| formula | symmetry | case | functional | remark | result |
|---|---|---|---|---|---|
| amorphous SiO2 with 4.1 OH per nm² | - | F atom (bonded to Si; accepting an H bond from O) of intact adsorbed SiF2, coverage 0.69 per nm² | r²SCAN on r²SCAN+rVV10 geometries | one small patch, and a learned potential made the glass; the surface is metastable, as it has a lower form; at best metastable, as a reacted form is lower | ground-state QTAIM charge of F -0.88 e; Bader charge on core-ionised F, counting the hole's positive charge -0.07 e; Bader electrons gained by the adsorbate upon core-hole creation (overestimates the charge transfer) 0.09 |
| fluorinated (111) surface of cubic bixbyite In$_2$O$_3$ with 3.4 bridging F atoms per nm² | - | surface F atom (bonded to 2 In; level with the surface's top heavy atom; one of 3 alike) | r²SCAN on r²SCAN+rVV10 geometries | - | ground-state QTAIM charge of F -0.78 e; Bader charge on core-ionised F, counting the hole's positive charge -0.03 e |
| Ru(0001) with one hcp-bound O atom per four top-layer Ru atoms (2×2 periodicity) | - | F atom (bonded to Hf, and to Ru of the surface; one of 2 alike) of intact adsorbed HfF4, coverage 0.99 per nm² | r²SCAN on r²SCAN+rVV10 geometries | - | ground-state QTAIM charge of F -0.73 e; Bader charge on core-ionised F, counting the hole's positive charge -0.03 e; Bader electrons gained by the adsorbate upon core-hole creation (overestimates the charge transfer) 0.33 |
| Si(100)-(2×1) with two H atoms per dimer, one at each end | - | F atom (bonded to Si of the surface; one of 2 alike) of reacted F2 (split into 2 × F (on Si)), coverage 0.85 per nm² | r²SCAN on r²SCAN+rVV10 geometries | other products may be lower | ground-state QTAIM charge of F -0.86 e; Bader charge on core-ionised F, counting the hole's positive charge -0.05 e; Bader electrons gained by the adsorbate upon core-hole creation (overestimates the charge transfer) 0.18 |
| 4H-CSi | P6$_3$mc, no. 186 | F$_\text{i}$-O$_\text{i}$ pair, 4H polytype, charge -1, on the C site with 4 Si at 1.88 to 1.90 Å, atom: F with 3 Si at 1.86 to 1.99 Å, 1 O at 2.21 Å and 5 C at 2.29 to 2.33 Å, part of the defect | DFT (r2SCAN) | - | F Bader charge q (ground state) -0.94 e |
| a-Al$_2$O$_3$ (7.2 OH/nm²) | - | F atom (bonded to Ta; one of 4 alike) of intact adsorbed TaF5, coverage 0.90 per nm² | r²SCAN on r²SCAN+rVV10 geometries | one small patch, and a learned potential made the glass; the surface is metastable, as it has a lower form; a bond of the surface opens | ground-state QTAIM charge of F -0.63 e; Bader charge on core-ionised F, counting the hole's positive charge 0.05 e; Bader electrons gained by the adsorbate upon core-hole creation (overestimates the charge transfer) 0.21; difference between the highest and lowest initial-state F 1s shifts of like atoms 0.24 eV |
| AlN(0001), with three F for every four top Al atoms | - | surface F atom (bonded to Al; level with the surface's top heavy atom; one of 3 alike) | r²SCAN on r²SCAN+rVV10 geometries | the slab has an unscreened polarization field | ground-state QTAIM charge of F -0.87 e; Bader charge on core-ionised F, counting the hole's positive charge -0.01 e |
| Ta | Im$\bar{3}$m, no. 229 | F$_\text{i}$, most stable site, F next to 6 Ta | DFT (r2SCAN) | - | F Bader charge -0.87 e; fluorine atomic volume V from Bader partitioning 8.2 Å^3 |